According to r²SCAN+rVV10, a shorted capacitor of wurtzite Al0.67Sc0.33N (0001) between Ti-ended TiN(111) electrodes (8 cation planes thick, ordered alloy with zigzag chains of the rarer cation, rock-salt TiN strained to fit the film, abrupt single-domain model, with Al in place of all the outermost cations at its top interface, polarized away from the top interface, planes counted from the interface that the polarization points away from) (remark: not checked against measurements; the electrode is strained by up to 5.6%) has a mean cation Bader charge q_Bader in cation plane 1 of 2.34 e, a mean cation Bader charge q_Bader in cation plane 2 of 2.24 e, a mean cation Bader charge q_Bader in cation plane 3 of 2.22 e, a mean cation Bader charge q_Bader in cation plane 4 of 2.22 e, a mean cation Bader charge q_Bader in cation plane 5 of 2.23 e and a mean cation Bader charge q_Bader in cation plane 6 of 2.22 e.